According to r2SCAN meta-GGA, the scandium osmium silicide ScOsSi (Pnma) has a ΔE<sub>f</sub> of -0.83 eV atom⁻¹.
At the r2SCAN meta-GGA level, the titanium tin carbide Ti<sub>5</sub>Sn<sub>3</sub>C<sub>3</sub> (P3m1) shows a ΔE<sub>f</sub> of -0.69 eV atom⁻¹.
According to RPBE, intermetallic KCu<sub>4</sub>Sn<sub>2</sub>(0001) (R-3m) has a RPBE adsorption energy of O of 0.19 eV.
At the HSE (25% exact exchange in Si, 33% in Ge) defect energies with mass action level, Ge, doped with 10^19.8 cm⁻³ Ga, grown at 600 °C shows a log10 of the hole concentration in cm⁻³ of 19.80, a base-10 logarithm of the equilibrium solubility in cm⁻³ of 20.46 and a supersaturation Δμ of -0.353 eV.